{"formula": "interstitial C near the interface of SiO2 on the polar faces of 4H-SiC", "case": "0.9 Å into the amorphous SiO2 from interface 1, the Si face, (0001), of 4H-SiC against SiO2, bonded to 1 C + 1 O + 1 Si at charge +2, bonded to 1 C + 2 Si at charge -2", "xc": "HISS", "remark": "one site in one model; shallow levels aren't counted; the defect moves or rebonds away from this site", "most stable defect charge state at the valence-band edge of 4H-SiC [e]": 2, "stable defect charge in the n-type limit (E_F = E_CBM) of 4H-SiC [e]": -2}
{"formula": "an O vacancy near the interface of Al2O3 on 4H-SiC(0001)", "case": "4.3 Å into the amorphous Al2O3 from interface 2, the C face, (000-1), of 4H-SiC against Al2O3, at a site bonded to 3 Al", "xc": "HSE", "remark": "one site in one model; shallow levels aren't counted; a lower structure may be missing", "most stable defect charge state at the valence-band edge of 4H-SiC [e]": 2, "stable defect charge in the n-type limit (E_F = E_CBM) of 4H-SiC [e]": 0.00}